Calculations on Fm-3m Li2O(111) on Pbcn MgNb2O6(100) with r²SCAN+rVV10 with HSE06 band edges yield a VBO (Li2O relative to MgNb2O6) of 1.54 eV and a CBO (Li2O relative to MgNb2O6) of 3.03 eV. With r²SCAN+rVV10 with HSE06 band edges, we obtain for rhombohedral SrZrN2(10-14) on tin selenide (010) [Cmcm] a VBO (SrZrN2 relative to SnSe) of 0.246 eV and a CBO (SrZrN2 relative to SnSe) of 0.904 eV.